DFT results

Task: estimate the PBE0-D3(BJ)//ωB97X-D3(BJ) result for the gas-phase dissociation PCl2(OtBu) → PCl(OtBu) + Cl (remark: not checked against measurements).
Answer: ΔE_diss(0 K) 3.43 eV